{"formula": "VCrC", "sg": "P21212", "xc": "r2SCAN meta-GGA", "largest sphere-integrated spin magnetisation [μB]": 0.71, "energy of the lowest competing magnetic order relative to the lowest altermagnetic order [meV per magnetic atom]": -1.9}
{"formula": "Zr3PdAu2Al3", "sg": "P-62m", "xc": "r2SCAN meta-GGA", "d_NN(Au–Al) [Å]": 2.62, "d_NN(Pd–Al) [Å]": 2.64, "d_NN(Zr–Pd) [Å]": 2.81}
{"formula": "Sr2ZrTiO6", "sg": "I4/m", "xc": "r2SCAN meta-GGA", "mass per unit volume [g/cm^3]": 5.28}
{"formula": "NbVC2", "sg": "R-3m", "xc": "r2SCAN meta-GGA", "reflectance at 450 nm [%]": 47, "reflectance at 550 nm [%]": 46, "reflectance at 633 nm [%]": 44, "reflectance at 650 nm [%]": 45}